Calculated properties

monoclinic TiVO4 in Pc | PET-OMat-S (machine-learned potential) | G_VRH: 94.82 GPa | E_Hill: 240.2 GPa
monoclinic GeSn6C in Pm | MACE-MPA-0 (machine-learned potential) | G_VRH: 13.63 GPa | E_Hill: 36.70 GPa
NaMgSb in P4/nmm | PBE | G_VRH: 15.64 GPa | E_Hill: 39.38 GPa | elastic stiffness constant C11: 62.06 GPa | elastic stiffness constant C12: 5.98 GPa | elastic stiffness constant C13: 14.79 GPa
In4P3As in Cm | PET-OMat-S (machine-learned potential) | G_VRH: 29.57 GPa | E_Hill: 75.25 GPa | νH: 0.273 | estimated Vickers hardness (empirical correlation): 4.465 GPa | longitudinal acoustic velocity (polycrystalline average): 4.446 km s⁻¹ | shear sound speed (polycrystalline): 2.486 km s⁻¹
monoclinic Cd2Zn2S3Se in Cm | Stillinger-Weber (force field) | G_VRH: 36.50 GPa | E_Hill: 93.14 GPa | νH: 0.276 | longitudinal acoustic velocity (polycrystalline average): 4.964 km s⁻¹ | shear sound speed (polycrystalline): 2.762 km s⁻¹ | Debye temperature from elastic wave velocities: 321.9 K
AgCu2In in P3m1 | MACE-MPA-0 (machine-learned potential) | G_VRH: 14.58 GPa | E_Hill: 41.10 GPa | elastic stiffness constant C11: 90.41 GPa | elastic stiffness constant C12: 70.21 GPa | elastic stiffness constant C13: 62.70 GPa | elastic stiffness constant C33: 113.4 GPa
Ba2ZrSnO6 in P4/mmm | MACE-MPA-0 (machine-learned potential) | G_VRH: 82.98 GPa | E_Hill: 207.5 GPa | elastic stiffness constant C11: 250.3 GPa | elastic stiffness constant C12: 91.18 GPa | elastic stiffness constant C13: 77.96 GPa | elastic stiffness constant C33: 251.9 GPa
trigonal MgCdSe2 in P3m1 | LDA | G_VRH: 15.13 GPa | E_Hill: 41.51 GPa | elastic stiffness constant C11: 76.24 GPa | elastic stiffness constant C12: 47.13 GPa | elastic stiffness constant C13: 39.61 GPa
rhombohedral YGaO3 in R32 | SevenNet-l3i5+D3(BJ) (machine-learned potential) | G_VRH: 61.83 GPa | E_Hill: 164.6 GPa | elastic stiffness constant C11: 277.8 GPa | elastic stiffness constant C12: 141.2 GPa | elastic stiffness constant C13: 113.0 GPa | elastic stiffness constant C33: 203.3 GPa
trigonal BeCd3Se2Te2 in P3m1 | SevenNet-0 (machine-learned potential) (remark: doubtful: the cell is unstable against strain in DFT) | G_VRH: 8.42 GPa | E_Hill: 23.56 GPa | elastic stiffness constant C11: 43.77 GPa | elastic stiffness constant C12: 34.46 GPa | elastic stiffness constant C13: 30.65 GPa | elastic stiffness constant C33: 85.72 GPa
orthorhombic LiCaAlAs2 in Pmmm | PET-OMat-S (machine-learned potential) | G_VRH: 12.27 GPa | E_Hill: 32.99 GPa
tetragonal B2SbAs in P-4m2 | PET-OMat-S (machine-learned potential) | G_VRH: 93.11 GPa | E_Hill: 216.7 GPa | elastic stiffness constant C11: 238.4 GPa | elastic stiffness constant C12: 24.38 GPa | elastic stiffness constant C13: 58.12 GPa | elastic stiffness constant C33: 208.1 GPa